Compound	Space group	System	Theory	Remark	Result
Ca2Pd4Ge3Si	C222	La substituting for Ca, 1 in 6	r2SCAN+SOC	doubtful: it includes the strain energy of another functional's geometry	substitution energy -0.9 eV
Co2VNbGe2	Pm	neutral Nb-on-vanadium antisite defect (site 2 of 4), 48-atom supercell, referenced to the pure elements	r2SCAN+rVV10	-	energy of formation -0.4 eV
rhombohedral Bi	R-3m	Pb substituting for Bi, 1 in 32	GGA-PBEsol	doubtful	substitution energy 0.3 eV
AgYSe2(10-10) slab	P-3m1	13.9 Å thick film	HSE	-	ionization potential 5.7 eV
Nb7Mo	I4/mmm	(100) surface, 9.2 Å film	r2SCAN+D3(BJ)-ATM	-	surface energy 2.6 J/m2
Al2Mg2S2Se3	P-3m1	-	r2SCAN+rVV10	-	effective mass of electrons 0.39 m₀
Ni3Pt2Co2(100) slab	C2/m	12.0 Å thick film	EAM (force field)	-	surface energy 2.5 J/m2
Zn2CdPbSe4(100) slab	I-4	9.2 Å thick film	GGA-PBEsol	-	ionization potential 5.6 eV
ordered AgCl0.5Br0.5(010) slab	Fmm2	5.9 Å thick film	PET-MAD-S 1.6 (machine-learned potential)	-	surface energy 0.1 J/m2
NbS2H	R3m	atomically thin sheet, N = 2 layers	rev-vdW-DF2	-	cleavage energy 0.4 J/m2
ScRa2SbO6	Fm-3m	-	GGA-PBEsol	-	average electronic part of the relative permittivity 4.695; directionally averaged long-wavelength refractive index 2.167; linear birefringence (e-ray index minus o-ray index) 0.000
TaNbMoAl9	Cm	neutral Al vacancy (next to 8 Al, 3 Mo and 1 Ta), 36-atom cell	r²SCAN	-	D(E) averaged from about 0.4 eV below to about 0.4 eV above E_F 0.195 states/eV per atom; total magnetic moment per cell 0.000 μB; largest single-site spin moment (m_max) 0.000 μB
NiMg4O5	C2/m	-	r2SCAN+rVV10	doubtful: it includes the strain energy of another functional's geometry	E_form -2.7 eV atom⁻¹
Hf4S(001) slab	P2/c	8.6 Å thick film	PET-OMat-S (machine-learned potential)	-	surface energy 1.8 J/m2
Ni5Nb	F-43m	Au-for-Ni substitution (16-fold site), dopant: Au, 5%	HSE	-	D(E) averaged from about 0.4 eV below to about 0.4 eV above E_F 0.464 states/eV per atom
MoSi5C6	P3m1	-	MS-PBEl	-	D(E) averaged from about 0.4 eV below to about 0.4 eV above E_F 0.172 states/eV per atom
IrRhGa8Al2	I422	-	HSE	-	D(E) averaged from about 0.4 eV below to about 0.4 eV above E_F 0.286 states/eV per atom; G_Hill 37.76 GPa; Hill-averaged Young's modulus 101.2 GPa; highest zone-center phonon frequency of the computed cell 452.8 1/cm; alloy formation enthalpy from the I4/mcm parent compounds IrGa4Al and RhGa4Al -0.872 meV/atom; Poisson's ratio (Voigt–Reuss–Hill average) 0.340
chalcopyrite CdGeAs2	-	-	HSE	-	mean atomic volume 25 Å3/atom
W4Ti3(100) slab	Fmm2	7.9 Å thick film	GGA-PBEsol	-	D(E) averaged from about 0.2 eV below to about 0.2 eV above E_F 1.174 states/eV per atom
MnBiS2Br	C2/m	neutral Mn vacancy (next to 4 Br and 2 S), 30-atom cell, from the pure elements	GGA-PBEsol	not the ground state	energy of formation 0.8 eV
AlB3As4	R3m	(11-20) surface, 7.0 Å film	GGA-PBEsol	-	electron affinity 4.6 eV
BiCoY6Sb	P-6	-	GGA-PBEsol	-	D(E) averaged from about 0.4 eV below to about 0.4 eV above E_F 1.167 states/eV per atom; alloy formation enthalpy from the P-62m parent compounds Y6CoBi2 and Y6CoSb2 -0.255 meV/atom
SrAl2S2Se2	Cccm	-	r²SCAN	-	density 3.389 g/cm^3; average nearest-neighbor distance 2.429 Å; cell parameter a 6.087 Å; unit-cell parameter b 10.76 Å; c lattice constant 10.89 Å; Sr–neighbour distance averaged over the 8 closest atoms 3.219 Å
LaMgSi2(110) slab	I41/amd	7.6 Å thick film	MACE-MPA-0 (machine-learned potential)	-	surface energy 1.0 J/m2